Simulation summary

| Formula | Symmetry | Method | Remark | Enthalpy of mixing ΔH_mix with respect to pure Fm-3m iridium and Fm-3m silver [meV/atom] |
|---|---|---|---|---|
| AgIr | P4/mmm | PBEsol | doubtful: the cell and its end members may not have kept one structure | 575.0 |
| AgIr3 | Pm-3m | r2SCAN | doubtful: it includes the strain energy of another functional's geometry | 492.6 |